Simulation summary

Vanadium substituting for Zr in baddeleyite (ZrO2) (charge 0, spin 1/2, about C1 symmetry, nucleus: Zr with 7 O at 2.07 to 2.28 Å, 3.31 Å from the atom with the most spin) was studied in PBEsol on HSE06 geometries (remark: hardly checked against measurements for such a metal; the isotropic part lacks core polarization), where its axial hyperfine parameter b of ⁹¹Zr (defined by A∥ = a + 2b) equals -0.93 MHz.